First-principles data

When AuBe5-type UNi5 ((001) biaxial strain, ε = +1%) is calculated with MACE-MPA-0 (machine-learned potential), the energy relative to the unstrained structure is 1.795 meV/atom and the average in-plane stress (tensile positive) is 2.201 GPa. We ran PET-MAD-S 1.6+D3(BJ) (machine-learned potential) on rhombohedral HgGa4As4Se (R3m) (+3.6% uniaxial deformation along [1-100]) and found that its energy relative to the unstrained structure is 8.213 meV/atom and its uniaxial stress (+ tensile, − compressive) is 3.136 GPa. We ran PET-OMAD-S (machine-learned potential) on Mg2Ti4CN (P-3m1) (-3% uniaxial strain along [0001], other dimensions held) and found that its energy relative to the unstrained structure is 6.908 meV/atom and its uniaxial stress (+ tensile, − compressive) is -5.369 GPa. We ran DFT-r2SCAN on monoclinic Pb5HgSe6 (C2/m) (+1.5% biaxial strain parallel to (001), zero out-of-plane strain) and found that its energy relative to the unstrained structure is 4.134 meV/atom and its average in-plane stress (tensile positive) is 1.537 GPa. When tetragonal FeTi2Ga2 (P4/mbm) ((001) biaxial strain, ε = -1.5%) is calculated with DFT-PBEsol (remark: doubtful), the energy relative to the unstrained structure is 5.350 meV/atom. When Li3SbS3 (R-3) (+2% biaxial strain in the (0001) plane) is calculated with MACE-MPA-0 (machine-learned potential), the energy relative to the unstrained structure is 2.772 meV/atom and the average in-plane stress (tensile positive) is 1.017 GPa. We ran TPSS on cubic Cs2AgBiBr6 (Fm-3m) ((111) biaxial strain, ε = +3%) and found that its energy relative to the unstrained structure is 5.225 meV/atom and its average in-plane stress (tensile positive) is 0.743 GPa. When a sheet of CdSn5O6 (-1.6% biaxial strain in its plane) is calculated with DFT-PBEsol, the energy relative to the unstrained structure is 3.885 meV/atom and the mean normal membrane stress (tension positive) is -0.914 N/m. When rhombohedral Sn2Ge5Se7 (R-3m) ((0001) biaxial strain, ε = +3%) is calculated with DFT-PBEsol, the energy relative to the unstrained structure is 11.97 meV/atom and the average in-plane stress (tensile positive) is 2.781 GPa. We ran PET-OMat-S (machine-learned potential) on tetragonal Fe3Pd5 (P4/mmm) (ε = -2.4% along [100], all other strain components zero) and found that its energy relative to the unstrained structure is 10.76 meV/atom and its uniaxial stress (+ tensile, − compressive) is -7.349 GPa. When alpha-Ga2O3 (R-3c) (+2.4% biaxial strain in the (10-10) plane) is calculated with MACE-MPA-0 (machine-learned potential), the energy relative to the unstrained structure is 11.01 meV/atom and the average in-plane stress (tensile positive) is 7.214 GPa. We ran MACE-MPA-0 (machine-learned potential) on rhombohedral Ga4Al3SbAs6 (R3m) (applied [11-20]–[0001] shear of +1.5%) and found that its energy relative to the unstrained structure is 0.456 meV/atom and its shear stress component is 0.400 GPa.